First-principles data

formula & method & remark & highest Γ-point phonon frequency [cm^-1] \\
\hline
antifluorite sodium monoxide & DFT (r2SCAN) & without LO-TO splitting & 298 \\